orthorhombic Ga2AlAs3 (space group F222, orthorhombic) by PET-MAD-S 1.6 (machine-learned potential) -> highest zone-center phonon frequency of the computed cell 294.2 cm⁻¹